DFT results

Crystal & Symmetry & Case & Functional & Remark & Result \\
\hline
TiSiO4 & C2 & +1% biaxial strain in the (001) plane & rigid-ion Morse (force field) & - & E(ε) − E(0) 2.427 meV per atom; average in-plane stress (tensile positive) 1.939 GPa \\
ZrTi$_2$MoSi$_8$ & C222, no. 21 & [001] axis strained uniaxially by -1.2% & SevenNet-0 (machine-learned potential) & - & E(ε) − E(0) 0.976 meV per atom; uniaxial tensile stress (negative in compression) -1.839 GPa \\
Al$_2$NP & P3m1, no. 156 & +2.4% biaxial strain parallel to (0001) & DFT (PBEsol) & - & E(ε) − E(0) 11.94 meV per atom; average in-plane stress (tensile positive) 5.173 GPa \\
B3 zinc oxide & - & -4.5% biaxial strain parallel to (110) & DFT (PBEsol) & - & E(ε) − E(0) 30.66 meV per atom; average in-plane stress (tensile positive) -8.710 GPa \\
lutetium fluoride (LuF$_3$) & P-3c1, no. 165 & [0001] axis strained uniaxially by +1.2% & DFT (PBEsol) & doubtful & E(ε) − E(0) 0.902 meV per atom \\
PZT 50/50 (Pb$_2$ZrTiO$_6$) & Pmm2, no. 25 & -1% biaxial strain parallel to (100) & DFT (PBEsol) & - & E(ε) − E(0) 1.909 meV per atom; average in-plane stress (tensile positive) -2.114 GPa \\
Sr$_2$ZnN$_2$ & I4/mmm, no. 139 & -1% biaxial strain parallel to (001) & DFT (PBE) & - & E(ε) − E(0) 1.621 meV per atom; average in-plane stress (tensile positive) -1.421 GPa \\
VCrH & Cm, no. 8 & +4.5% biaxial strain parallel to (001) & PET-MAD-S 1.6 (machine-learned potential) & - & E(ε) − E(0) 26.73 meV per atom; average in-plane stress (tensile positive) 10.67 GPa \\
aluminum (Al) & - & [111] axis strained uniaxially by +1% & PET-OMAD-S (machine-learned potential) & - & E(ε) − E(0) 0.542 meV per atom; uniaxial tensile stress (negative in compression) 1.058 GPa \\
SnSi$_2$O$_6$ & C2, no. 5 & -2.4% biaxial strain parallel to (010) & MACE-MPA-0 (machine-learned potential) & - & E(ε) − E(0) 5.218 meV per atom; average in-plane stress (tensile positive) -2.443 GPa \\
W2Mo2Se7Te & Pm & -1% biaxial strain in the (001) plane & PBE+D3(BJ) & - & E(ε) − E(0) 2.914 meV per atom; average in-plane stress (tensile positive) -2.230 GPa \\
Al$_2$PAs & P-4m2, no. 115 & [110] axis strained uniaxially by +1% & DFT (PBE) & - & E(ε) − E(0) 0.542 meV per atom; uniaxial tensile stress (negative in compression) 0.805 GPa \\
nickel monosilicide (NiSi) & Pmmn, no. 59 & [010] axis strained uniaxially by +1.5% & PET-OMat-S (machine-learned potential) & - & E(ε) − E(0) 0.690 meV per atom; uniaxial tensile stress (negative in compression) 1.372 GPa \\
LiNO3 & R-3c, rhombohedral & uniaxially strained by +0.75% along [11-20] & DFT (PBEsol) & - & E(ε) − E(0) 0.039 meV per atom; uniaxial tensile stress (negative in compression) 0.672 GPa \\
Mg$_4$HfSiO$_8$ & C2/m, no. 12 & +2% strain along the [010] axis, no transverse cell relaxation & PET-OMAD-S (machine-learned potential) & - & E(ε) − E(0) 3.110 meV per atom; uniaxial tensile stress (negative in compression) 4.601 GPa \\
InGa$_5$Sc$_2$N$_8$ & P-42m, no. 111 & [001] axis strained uniaxially by +2% & DFT (PBEsol) & - & E(ε) − E(0) 1.921 meV per atom; uniaxial tensile stress (negative in compression) 2.572 GPa \\
NaCl-type sodium bromide & - & ε$_{biax}$ = +2.4% in the (001) plane, all other strains zero & PET-OMat-S+D3(BJ) (machine-learned potential) & - & E(ε) − E(0) 4.607 meV per atom; average in-plane stress (tensile positive) 1.141 GPa \\
Sn$_2$PtS$_5$Se & P3m1, no. 156 & [0001] axis strained uniaxially by +0.5% & r2SCAN+rVV10 & doubtful: it includes the strain energy of another functional's geometry & E(ε) − E(0) -0.961 meV per atom \\
Zn$_4$ZrSb$_2$As$_2$ & P4/mmm, no. 123 & ε$_{biax}$ = +3% in the (001) plane, all other strains zero & PET-OMAD-S (machine-learned potential) & - & E(ε) − E(0) 15.32 meV per atom; average in-plane stress (tensile positive) 3.517 GPa \\
InGaSe$_3$ & - & two-dimensional (2D) nanosheet, uniaxial strain ε$_{yy}$ = +2%, y in-plane and ⊥ shortest lattice vector & PET-MAD-S 1.6 (machine-learned potential) & - & E(ε) − E(0) 2.539 meV per atom; in-plane uniaxial stress (+ tensile, − compressive) 1.464 N/m \\
GaAlP$_2$ & P3m1, no. 156 & -2.4% biaxial strain parallel to (11-20) & GFN1-xTB (tight binding) & - & E(ε) − E(0) 11.14 meV per atom; average in-plane stress (tensile positive) -3.432 GPa \\
HgZn$_4$S$_5$ & R3m, no. 160 & [1-100] axis strained uniaxially by -0.5% & Stillinger-Weber (force field) & - & E(ε) − E(0) 0.112 meV per atom; uniaxial tensile stress (negative in compression) -0.335 GPa \\
PtCoOSe & R3m & -2.4% biaxial strain in the (10-10) plane & PET-OMAD-S (machine-learned potential) & - & E(ε) − E(0) 16.52 meV per atom; average in-plane stress (tensile positive) -8.193 GPa \\
SnSi$_7$ & R3m, no. 160 & +1% biaxial strain parallel to (0001) & GFN1-xTB (tight binding) & - & E(ε) − E(0) 2.263 meV per atom; average in-plane stress (tensile positive) 1.527 GPa \\